Computed values

1. orthorhombic InGaAlAs₃ [Imm2, orthorhombic], ε_[010] = -1%, uniaxial: PBEsol+D3(BJ) computed band gap Eg 0.18 eV
2. rhombohedral ordered Al₀.₅Ga₀.₅F₃ [R-3, rhombohedral], +2.25% (0001) biaxial strain: GW (G0W0 from PBE) computed band gap Eg 10.05 eV
3. YInN2 [P4/mmm], +1% uniaxial strain along [110]: PBEsol computed band gap Eg 0.00 eV
4. rhombohedral Sb₂Te₃ (diantimony tritelluride) [R-3m, rhombohedral], -4.5% (0001) biaxial strain: LDA (VWN) computed band gap Eg 0.00 eV [experiment: unstrained Sb2Te3 (tetradymite, R-3m): band gap = 0.3 eV (298 K)]
5. rhombohedral InAlNSb [R3m, rhombohedral]: SCAN computed band gap Eg 0.00 eV
6. monoclinic SnC₃O₈ [C2/m, monoclinic]: PBE0@PBE computed band gap Eg 3.24 eV
7. cubic TiBr₂ (titanium(II) bromide) [Fm-3m, cubic]: LDA computed band gap Eg 0.54 eV
8. L12 Ni₃Fe [Pm-3m, cubic], +1% (001) biaxial strain: PBE computed band gap Eg 0.00 eV